Crystal, Symmetry, System, Theory, Remark, E_surf [J m-2]
Sc2GeTe (11-20), R3m, 7.9 Å slab, r²SCAN, doubtful: it includes the strain energy of another functional's geometry, 1.16
W8Nb2Ta (100), C2/m, 7.8 Å slab, HSEsol, doubtful: it includes the strain energy of another functional's geometry, 3.89
InNiCoSb (100), P21, 14.6 Å slab, MACE-MPA-0 (machine-learned potential), -, 0.51
AlAu2 (001), I41/amd, 17.1 Å slab, r²SCAN, doubtful, 0.61